DFT results

## Ba$_{2}$SrMgS$_{4}$ (Cmmm)
DFT (PBEsol) results
remark: doubtful
electron band mass: 0.32 m0

## Sr$_{4}$GeSI$_{2}$ (P2/m)
HSE06 hybrid DFT results
remark: doubtful
electron band mass: 0.37 m0

## Mg2ZrS2O2 (Cm)
DFT-LDA results
remark: doubtful
electron band mass: 1.55 m0

## Zr$_{2}$HgI$_{2}$Br$_{2}$ (C2/m)
HSE06 hybrid DFT results
remark: doubtful: it relaxed to a cell whose proportions differ from the given one's by over 8%
electron band mass: 0.84 m0

## NbRhGe (F$\bar{4}$3m)
r2SCAN meta-GGA results
electron band mass: 0.22 m0

## MgZnSi2P4 (I-4)
GLLB-SC results
electron band mass: 0.35 m0

## Sr$_{2}$As$_{2}$O$_{2}$Te$_{3}$ (C2/m)
r²SCAN+D4 results
electron band mass: 0.32 m0

## CaPdO$_{3}$ (P6$_{3}$22)
DFT (PBEsol) results
remark: doubtful
electron band mass: 2.07 m0

## Ba2YSbO6 (R-3)
GAM results
electron band mass: 0.42 m0

## MgAsSe$_{3}$ (R$\bar{3}$)
rVV10 results
electron band mass: 0.59 m0

## TiSiC$_{2}$ (P3m1)
DFT (PBEsol) results
remark: doubtful
electron band mass: 0.26 m0

## Ga$_{3}$In$_{2}$P$_{4}$Sb (Cm)
DFT-LDA results
electron band mass: 0.05 m0

## Cu$_{2}$GeSSe$_{2}$ (Cmc2$_{1}$)
mBJ results
electron band mass: 0.14 m0

## HfPdPb (F$\bar{4}$3m)
r2SCAN meta-GGA results
electron band mass: 0.51 m0

## Li2CdGeSe4 (I-42m)
MGGAC results
electron band mass: 0.44 m0

## SrPb2S3 (P-3m1)
r2SCAN meta-GGA results
electron band mass: 0.26 m0

## Li2RbPSe2S2 (Fmm2)
BLYP results
electron band mass: 0.67 m0

## ZrAuAl (F$\bar{4}$3m)
rMGGAC results
electron band mass: 0.34 m0

## In2Ga2TeSe2S (Cm)
optPBE-vdW results
electron band mass: 0.14 m0

## ordered PbSe$_{0.8}$Te$_{0.2}$ (R$\bar{3}$m)
DFT (PBEsol) results
remark: doubtful: the gap is so narrow that the bands may be inverted
electron band mass: 0.11 m0

## Na$_{2}$YBiTe$_{3}$Se (Pm)
mTASK results
remark: doubtful
electron band mass: 0.31 m0

## InSb2O4Br (P4/mmm)
r²SCAN+D4 results
electron band mass: 0.26 m0

## AgAl$_{2}$AsSe$_{2}$ (I$\bar{4}$m2)
r2SCAN meta-GGA results
electron band mass: 0.19 m0

## ordered Ga$_{0.8}$Al$_{0.2}$Sb (Imm2)
r2SCAN meta-GGA results
electron band mass: 0.04 m0

## AuBS$_{2}$ (P2$_{1}$)
AK13 results
remark: doubtful
electron band mass: 0.85 m0

## NaAuHPS4 (P1)
r2SCAN meta-GGA results
remark: doubtful
electron band mass: 1.26 m0

## CsInS$_{2}$ (R$\bar{3}$m)
AM05 results
electron band mass: 0.22 m0

## MgCaGe$_{2}$P$_{4}$ (I$\bar{4}$)
r2SCAN meta-GGA results
electron band mass: 0.27 m0

## K$_{4}$Ba$_{4}$As$_{3}$P (P$\bar{4}$3m)
r2SCAN meta-GGA results
electron band mass: 0.27 m0

## CdHe$_{2}$SnF$_{6}$ (Fm$\bar{3}$m)
EV93 results
electron band mass: 0.50 m0

## SnHgTeSe (Cm)
DFT (PBEsol) results
electron band mass: 0.25 m0

## Sn2Bi2STe4 (P-3m1)
HSE06 hybrid DFT results
electron band mass: 0.13 m0